Simulation summary

CH3Cl adsorbate on a Si/Ti-terminated (131) slab of C54-type TiSi2 (bulk axes a < b < c) | rev-vdW-DF2 | shortest interfacial Cl–Ti bond, adsorbate Cl to surface Ti: 2.53 Å | C–H bond length in the adsorbate: 1.09 Å | C–Cl bond length in the adsorbate: 1.82 Å
WCl5 on clean anatase TiO2(101), coverage 0.86 × 10¹⁴ cm⁻², molecular state | r²SCAN+rVV10 | closest bonding distance of adsorbate Cl to surface Ti: 2.54 Å | closest bonding distance of adsorbate W to surface O: 1.83 Å | largest Δr(W–Cl) upon adsorption: 0.286 Å
atomic Cl adsorbed on bare TiN(100), coverage 0.86 per nm² | rev-vdW-DF2 | closest bonding distance of adsorbate Cl to surface Ti: 2.36 Å
HCl adsorbed on the Si-terminated TiSi(210) surface (b < c < a) | rev-vdW-DF2 | shortest interfacial Cl–Ti bond, adsorbate Cl to surface Ti: 2.66 Å | Cl–H bond length in the adsorbate: 1.30 Å